Computed values

At the r2SCAN level, hexagonal YMg3Cu3 intermetallic [P63/m] shows an interband ε2 (3 eV) of 8.2 and an interband ε2 (5 eV) of 4.6. At the r2SCAN level, orthorhombic Y3Ga3Al2 intermetallic [Cmcm] shows a plasma frequency of 2.38 eV, a rms Fermi velocity of 3.07 ×10⁵ m/s, a resistivity times mean free path of 28.9 ×10⁻¹⁶ Ω m², a lowest plasma frequency of 1.98 eV, a highest plasma frequency of 2.91 eV and a resistivity times mean free path along best axis of 20.1 ×10⁻¹⁶ Ω m².